Calculated properties

formula, case, functional, ratio of the best axis's peak power factor with electrons at 300 K to the worst axis's at that doping, complexity factor with 10²⁰ holes per cm³ at 300 K, ratio of the best axis's peak power factor with holes at 300 K to the worst axis's at that doping
chalcopyrite silver gallium selenide, "temperature: 300, doping: 20", r²SCAN, 1.1, 1.7, 1.4